DFT results

ωB97X-D3(BJ) predicts that the reaction of MoO2F2 with Si2H6 to form MoO2(SiH3)F and SiH3F in the gas phase has an activation entropy at 298 K and 1 bar (from separated reactants, singlet path) of -167.9 J/(mol K) and a zero-point contribution to the activation enthalpy (from separated reactants, singlet path) of 7.1 kJ/mol.